When a Ti atom (bonded to 3 N at 2.07 to 2.13 Å and 2 O at 2.13 to 2.20 Å; 2.1 Å from the defect's centre; in the electrode's outer plane that the polarization points towards) at an O vacancy (1.5 Å outside the electrode's outer plane that the polarization points towards) in a stack of o-Hf0.5Zr0.5O2 layer with TiN(111) contacts on both sides and a surplus of 5.6 O atoms per nm² is calculated with PBEsol ΔSCF on r2SCAN geometries (remark: atoms' shifts narrowly missed their lab check; one small model of the interface; the oxide has a head-to-head domain wall; includes a wider rearrangement of the stack; atoms move off their sites), the core-level Ti 2p binding-energy shift (relative to the same atom without the defect) is -0.31 eV, the initial-state part of the Ti 2p shift (relative to the same atom without the defect) is -0.39 eV and the final-state (screening) part of the Ti 2p shift (relative to the same atom without the defect) is 0.08 eV.